Crystal, System, Theory, Remark, Result
P6_3mc AlN, "(0001)-oriented film at +3% biaxial strain, lowest unconstrained polarization-switching path found for 48 formula units", HSE06 on r2SCAN+rVV10 geometries, -, calculated band gap (at the transition state) 4.70 eV
amorphous InGaZnO4 with 6.9 OH per nm², "surface Zn atom (bonded to 4 O; 1.1 Å below the adsorbate-free surface's top heavy atom) beside intact adsorbed WF6, coverage 0.86 per nm²", HSE06 ΔSCF on r2SCAN+rVV10 geometries, "its lab check passed, but had no case like this; one small patch, and a learned potential made the glass; the surface is metastable, as it has a lower form; its calibration, in a metal, may not carry over; a bond of the surface opens", binding energy Eb of the zinc 2p3/2 level with respect to the vacuum level of the surface without adsorbates (calibrated to one measured line) 1027.09 eV
α-cristobalite SiO2(101) slab bearing 4.9 NH2 per square nanometer of surface, "band of the symmetric N-H stretch of weakly hydrogen-bonded NH2 bonded to Si (the higher in wavenumber of 2 such; 3 modes per cell) at the reacting site before the step N-H* + HfCl4 → N-HfCl3* + HCl, in-plane cell area of 1.6 nm²", r2SCAN+rVV10, not checked against measurements; one of several forms of this termination, infrared intensity per cell for polarization perpendicular to the surface 1.3 km/mol
surface reaction TaH(ads) → Ta(ads) + H(ads) on Si-terminated TaSi2(10-12), -, harmonic transition-state theory on r2SCAN+rVV10//rev-vdW-DF2, the same calculation in rev-vdW-DF2 missed its lab check on barriers; the surface itself rearranges, "log10(k1/s⁻¹), forward step, T = 200 °C 7.4; log10(k1/s⁻¹), forward step, T = 300 °C 8.4; log10(k1/s⁻¹), forward step, T = 400 °C 9.1"